First-principles data

DD-PBE0 on HSE06 geometries gives Y_La in hexagonal La2O3 (charge +1, spin 1/2, about C1 symmetry, nucleus: La with 7 O at 2.33 to 2.80 Å, 2.8 Å from the atom with the most spin) (remark: the isotropic part lacks core polarization) an isotropic ¹³⁹La hyperfine coupling a of -14.0 MHz and an axial ¹³⁹La hyperfine coupling b (A∥ = a + 2b) of -0.79 MHz.